Simulation summary

HSE06 + spin-orbit coupling run on GaSc2F9 in P-3m1, positive charge carriers (holes) finished: 600 K Seebeck coefficient when doped to 1e+18 carriers per cubic centimeter = 863 μV/K, 600 K Seebeck coefficient when doped to 1e+19 carriers per cubic centimeter = 665 μV/K, 600 K Seebeck coefficient when doped to 1e+20 carriers per cubic centimeter = 467 μV/K, 600 K Seebeck coefficient when doped to 1e+21 carriers per cubic centimeter = 268 μV/K
r²SCAN run on Cu2B2Se3S in C2 finished: volume per atom = 16.1 Å³/atom
HSE06 run on Ti3Pb2O8 in C2/m finished: electronic part of the relative permittivity (εel) = 5.19, refractive index n = 2.28, birefringence magnitude = 0.110, reflectance R (hν < Eg) = 0.152, electronic polarizability = 24.6 Å³ per formula unit
r2SCAN+U run on W2NiLi2O8 in P-1, at a temperature of 600 K finished: cubic force at classical thermal amplitudes (% of harmonic) = 21, 100 × τ_4ph⁻¹/τ_total⁻¹ for heat-carrying modes = 12, off-diagonal contribution to lattice thermal conductivity in percent = 20